Simulation summary

Zr$_3$Cu$_4$Ge$_2$ (space group P-62m, No. 189), r2SCAN structure | PBEsol + Boltzmann transport with a constant mean free path (remark: not checked against measurements) | three-axis-averaged transverse orbital Δρ/ρ(0) at Bℓ = 100 T nm (ℓ the mean free path) 2.3 % | three-axis-averaged transverse orbital Δρ/ρ(0) at Bℓ = 1000 T nm (ℓ the mean free path) 72 % | ordinary (orbital) longitudinal magnetoresistance averaged over three axes at a field–mean-free-path product of 100 T nm 0.70 % | ordinary (orbital) longitudinal magnetoresistance averaged over three axes at a field–mean-free-path product of 1000 T nm 9.3 %
Zr$_3$O (space group P6$_3$22, No. 182), r2SCAN structure | HSE06 + Boltzmann transport with a constant mean free path (remark: not checked against measurements) | three-axis-averaged transverse orbital Δρ/ρ(0) at Bℓ = 100 T nm (ℓ the mean free path) 1.0 % | three-axis-averaged transverse orbital Δρ/ρ(0) at Bℓ = 1000 T nm (ℓ the mean free path) 23 % | ordinary (orbital) longitudinal magnetoresistance averaged over three axes at a field–mean-free-path product of 100 T nm 0.52 % | ordinary (orbital) longitudinal magnetoresistance averaged over three axes at a field–mean-free-path product of 1000 T nm 9.6 %
Sr$_2$Rh$_5$B$_4$ (space group Fmmm, No. 69), r2SCAN structure, axes a < b < c | HSE06 + Boltzmann transport with a constant mean free path (remark: not checked against measurements) | three-axis-averaged transverse orbital Δρ/ρ(0) at Bℓ = 100 T nm (ℓ the mean free path) 1.2 % | three-axis-averaged transverse orbital Δρ/ρ(0) at Bℓ = 1000 T nm (ℓ the mean free path) 37 % | ordinary (orbital) longitudinal magnetoresistance averaged over three axes at a field–mean-free-path product of 100 T nm 0.63 % | ordinary (orbital) longitudinal magnetoresistance averaged over three axes at a field–mean-free-path product of 1000 T nm 19 %
LiLaSn$_2$ (space group Cmcm, No. 63), r2SCAN structure, axes c < a < b | PBEsol + Boltzmann transport with a constant mean free path (remark: not checked against measurements) | three-axis-averaged transverse orbital Δρ/ρ(0) at Bℓ = 100 T nm (ℓ the mean free path) 4.2 % | three-axis-averaged transverse orbital Δρ/ρ(0) at Bℓ = 1000 T nm (ℓ the mean free path) 87 % | ordinary (orbital) longitudinal magnetoresistance averaged over three axes at a field–mean-free-path product of 100 T nm 3.3 % | ordinary (orbital) longitudinal magnetoresistance averaged over three axes at a field–mean-free-path product of 1000 T nm 45 %
YCoSi2 (space group Cmcm), r2SCAN structure, axes c < a < b | r2SCAN + spin-orbit coupling + Boltzmann transport with a constant mean free path (remark: not checked against measurements) | three-axis-averaged transverse orbital Δρ/ρ(0) at Bℓ = 100 T nm (ℓ the mean free path) 1.1 % | three-axis-averaged transverse orbital Δρ/ρ(0) at Bℓ = 1000 T nm (ℓ the mean free path) 36 % | ordinary (orbital) longitudinal magnetoresistance averaged over three axes at a field–mean-free-path product of 100 T nm 0.51 % | ordinary (orbital) longitudinal magnetoresistance averaged over three axes at a field–mean-free-path product of 1000 T nm 14 %
BaPd2As2 (space group I4/mmm), r2SCAN structure | r2SCAN + Boltzmann transport with a constant mean free path (remark: not checked against measurements) | three-axis-averaged transverse orbital Δρ/ρ(0) at Bℓ = 100 T nm (ℓ the mean free path) 5.2 % | three-axis-averaged transverse orbital Δρ/ρ(0) at Bℓ = 1000 T nm (ℓ the mean free path) 75 % | ordinary (orbital) longitudinal magnetoresistance averaged over three axes at a field–mean-free-path product of 100 T nm 1.9 % | ordinary (orbital) longitudinal magnetoresistance averaged over three axes at a field–mean-free-path product of 1000 T nm 24 %
Hf$_5$CuPb$_3$ (space group P6$_3$/mcm, No. 193), r2SCAN structure | LAK + Boltzmann transport with a constant mean free path (remark: not checked against measurements) | three-axis-averaged transverse orbital Δρ/ρ(0) at Bℓ = 100 T nm (ℓ the mean free path) 3.9 % | three-axis-averaged transverse orbital Δρ/ρ(0) at Bℓ = 1000 T nm (ℓ the mean free path) 66 % | ordinary (orbital) longitudinal magnetoresistance averaged over three axes at a field–mean-free-path product of 100 T nm 2.2 % | ordinary (orbital) longitudinal magnetoresistance averaged over three axes at a field–mean-free-path product of 1000 T nm 28 %
Au1 Cl1 Te2 (space group Cmcm), after r2SCAN structural relaxation, unit cell with a < c < b | HSE06 + Boltzmann transport with a constant mean free path (remark: not checked against measurements; without dispersion, so weakly bound layers or chains may lie too far apart; its Fermi surface is small, so slight doping could change this greatly) | three-axis-averaged transverse orbital Δρ/ρ(0) at Bℓ = 100 T nm (ℓ the mean free path) 7.0 % | three-axis-averaged transverse orbital Δρ/ρ(0) at Bℓ = 1000 T nm (ℓ the mean free path) 340 % | ordinary (orbital) longitudinal magnetoresistance averaged over three axes at a field–mean-free-path product of 100 T nm 2.2 % | ordinary (orbital) longitudinal magnetoresistance averaged over three axes at a field–mean-free-path product of 1000 T nm 24 %